Within Meep, on r2SCAN+rVV10, La₄O (space group Pm3̄m) is found to have a photomask dense-line image contrast of 95.3 % and a reticle-induced offset in best focus between two pitches of 17.2 nm.
C49 zirconium disilicide was studied in Meep, on r2SCAN, where its photomask dense-line image contrast equals 91.6 % and its reticle-induced offset in best focus between two pitches equals 8.9 nm.
Fe₈Co₂Ga (space group C2/m) was studied in Meep, on r2SCAN, where its photomask dense-line image contrast equals 95.6 % and its reticle-induced offset in best focus between two pitches equals 9.4 nm.
Within Meep, on r2SCAN, Pt (space group Fm-3m) is found to have a photomask dense-line image contrast of 98.0 % and a reticle-induced offset in best focus between two pitches of 7.6 nm.
Within Meep, on r2SCAN, PrAuSn (space group P6₃mc) is found to have a photomask dense-line image contrast of 93.3 % and a reticle-induced offset in best focus between two pitches of 11.5 nm.
Sr3CaPd (space group Cm) was studied in Meep, on r2SCAN, where its photomask dense-line image contrast equals 96.4 % and its reticle-induced offset in best focus between two pitches equals 15.8 nm.
CsHgTl (space group Pnma) was studied in Meep, on r2SCAN, where its photomask dense-line image contrast equals 96.4 % and its reticle-induced offset in best focus between two pitches equals 17.4 nm.
Within Meep, on r2SCAN+rVV10, HoNiIn₅ (space group P4/mmm) is found to have a photomask dense-line image contrast of 92.5 % and a reticle-induced offset in best focus between two pitches of 15.4 nm.